TiSi2 (space group Cmcm), off-center Pt on Ti's site / r2SCAN meta-GGA (remark: not checked against measurements) / ΔEf relative to the most stable Pt site (Ti-rich limit set by E_f = 0 for a native defect): 3.84 eV / ΔEf relative to the most stable Pt site (Si-rich limit set by E_f = 0 for a native defect): 0.19 eV / formation energy relative to the most stable Pt site, at the midpoint of the chemical potential range: 2.01 eV
nickel monoaluminide (NiAl) (space group Pm-3m), Pt on the Al site (Pt_Al) / GGA-PBEsol (remark: not checked against measurements) / ΔEf relative to the most stable Pt site (Ni-rich limit set by E_f = 0 for a native defect): 0.00 eV / ΔEf relative to the most stable Pt site (Al-rich limit set by E_f = 0 for a native defect): 1.97 eV / formation energy relative to the most stable Pt site, at the midpoint of the chemical potential range: 0.97 eV